First-principles data

- H elimination from adsorbed cyclo[C(CHCH₂)CHCHCHCH] to adsorbed cyclo[C(CHCH)CHCHCHCH] plus adsorbed H on the Al-terminated RuAl(100) surface: harmonic transition-state theory on r2SCAN+rVV10//rev-vdW-DF2 (remark: the same calculation in rev-vdW-DF2 missed its lab check on barriers) log10 of the forward rate constant in s⁻¹ (200 °C) 1.6, log10 of the forward rate constant in s⁻¹ (300 °C) 3.7, log10 of the forward rate constant in s⁻¹ (400 °C) 5.1, log10 of the backward rate constant in s⁻¹ (300 °C, per site at unit coverages) 8.9
- Ge(100)-(2×1), with one H on each dimer atom: r2SCAN on r2SCAN+rVV10 geometries electronic dielectric constant (in the middle of a thin slab, along its normal) 13.7
- Ir(111)-(2×2)-O (θ = 1/4, fcc sites), O atom (bonded to C, and to Ir of the surface) of intact adsorbed CF3COOH, surface concentration Γ = 0.98 nm⁻²: PBEsol ΔSCF on r2SCAN+rVV10 geometries (remark: its lab check passed, but had no case like this; at best metastable, as a reacted form is lower; a bond of the surface opens) core-level O 1s binding energy (from the Fermi level, calibrated to one measured line) 530.54 eV
- a free-standing (111) film of 5 cation layers cut from cubic P-43m HfO2, at -6% biaxial strain, bare, held to its symmetry: one-shot HSE06 on r2SCAN+rVV10 orbitals and geometries (remark: this method missed its lab check; keeps its phase only while its symmetry is held; the k-mesh can miss a band edge) ionisation energy (from the bulk band edge, polarization's positive face) 8.36 eV, ionisation energy (from the bulk band edge, polarization's negative face) 8.67 eV
- Au substitutional at the W site of freestanding single-layer 2H-WS₂: HSE06 (remark: such values missed their lab check) transition level above valence band (+1/0) 0.56 eV, transition level below conduction band (+1/0) 1.81 eV, transition level relative to the vacuum level (+1/0) -5.56 eV, transition level above valence band (0/-1) 1.58 eV, transition level below conduction band (0/-1) 0.79 eV, transition level relative to the vacuum level (0/-1) -4.54 eV
- clean (0001) facet of Ru, reaction [C2H3O2]* + HfI4 → I* + [C2H3O2]HfI3* at a full inhibitor layer of acetic acid (bound by AcOH → C2H3O2* + ½ H2; 7.6 per nm²), less one molecule per cell,, at a gas pressure of 10 Pa, in a 1.57 nm² simulation cell: transition-state theory on r2SCAN+rVV10 (remark: not checked against measurements; a higher saddle may lie on the way; from a constrained structure, not a true saddle; the top may be a constrained point on the way into the layer; with estimated vibrations) log10 of the net rate per site in s⁻¹, ignoring competing reactions (150 °C) -4.5, log10 of the net rate per site in s⁻¹, ignoring competing reactions (250 °C) -3.9, log10 of the net rate per site in s⁻¹, ignoring competing reactions (350 °C) -3.4
- aqueous conversion of [WO(HO2)(H2O2)(O2)(OH)] (roughly pentagonal bipyramidal, singlet, ligand bound by 3 O and 2 OH, protonated at O and coordinated O ×2) to [WO(H2O2)(O2)2(H2O)] (pentagonal bipyramidal, singlet, ligand bound by 4 O and 1 OH, protonated at O and coordinated O), balanced by liquid water; ligand, in any protonation state: peroxide: LC-ωPBE-D3(BJ)/SMD//B3LYP-D4 with no outer waters (remark: not checked against measurements) standard Gibbs energy change at 25 °C 6.7 kJ/mol
- amorphous Si₃N₄ film surface with NH₂ and NH site densities of 4.3 and 4.3 nm⁻², respectively, reaction RuO4 → RuO4* (in which the surface's Si-N bond parts) at a full inhibitor layer of 2,2,6,6-tetramethyl-3,5-heptanedione (enol) (bound by Hthd + NH2* → C11H19O2* + NH3; 1.7 per nm²), less one molecule per cell,, at a gas pressure of 10 Pa, in a 1.16 nm² simulation cell: transition-state theory on r2SCAN+rVV10 (remark: not checked against measurements; from a constrained structure, not a true saddle; its edge-sharing tetrahedra may be unusually reactive; one patch of a glass that a learned potential made; the reference layer relaxed to a lower form; the slab has a lower form; with estimated vibrations) log10 of the prefactor of the reaction from the adsorbed state in s⁻¹ (250 °C) 12.3, log10 of the rate constant of the reaction from the adsorbed state in s⁻¹ (250 °C) -28.7
- N at the fcc Rh Σ5 (310)[001] symmetric tilt GB, 1 solute atom per 0.91 nm²: PBEsol (remark: only its sign in r2SCAN was checked against measurements) Rice-Wang change in the work of separation per solute atom (negative if embrittling) (solute left where the cleavage finds it) -1.11 eV
- the gas-phase reaction SiCl3OC(CH3)(CHC(CH3)(O)) → SiCl3OC(CH3)(CHC(CH2)(O)) + H: a collision-limit estimate on PBE0-D3(BJ) with Lindemann falloff (remark: not checked against measurements) log10 of an upper bound on the rate constant in s⁻¹ (300 °C, in 100 Pa of N2) -17.2
- fluorinated rutile SnO2(110), with 9.3 F per nm², ligand transfer F* + SiCl4 → Cl* + SiFCl3, which hands Cl to a top Sn atom (originally bonded to 5 O and 1 F), 1.29 nm² cell: r2SCAN+rVV10 (remark: sensitive to the slab's thickness) length of the new Cl-Sn bond in the product 2.31 Å
- fluorinated bixbyite In₂O₃(111) slab with a bridging F surface density of 3.4 nm⁻², etch step *InF2 + HF(g) → *InF2-F + H (on 1 O) (HF splitting its H-F bond), simulation box with 1.78 nm² in-plane area: r2SCAN+rVV10 zero-point correction to the adsorption energy before reaction 0.05 eV, zero-point correction to the reaction energy (from the separated reactants to the product) 0.11 eV
- gas-phase cleavage of the parent ion HfFCl₂⁺ into the fragment ion HfFCl⁺ and atomic Cl: ωB97M-V//ωB97X-D3(BJ) (remark: not checked against measurements) dissociation energy at 0 K 4.89 eV
- wurtzite AlN with Ca on 6.25% of the cation sites and compensating vacancies on 2.08% of the N sites, stress-free, one quasi-random Al45Ca3N47 cell: r2SCAN+rVV10 volume per cation site 21.43 Å³, c/a ratio 1.587, mean internal parameter u 0.3880
- C1 (CaF2-type) NiSi₂ with Al substituted on Ni sites at the Σ11 (113)[11̄0] symmetric tilt grain boundary, 1 solute atom per 0.72 nm²: PBEsol (remark: not checked against measurements) Rice-Wang change in the work of separation per solute atom (negative if embrittling) (solute left where the cleavage finds it) -1.34 eV
- single Fe atom on freestanding 1T-HfS₂ monolayer with two S vacancies at nearest sites on opposite faces: RPBE on r2SCAN+rVV10 geometries (remark: the same calculation in r2SCAN+rVV10 missed its lab check) binding energy (at its deepest site, against the free atom, positive if bound) 3.63 eV, energy relative to the free atom (at the transition state for passing through) -1.96 eV, energy relative to an adatom on the pristine sheet (at its deepest site) -0.42 eV, energy relative to an adatom on the pristine sheet (at the transition state for passing through) 1.25 eV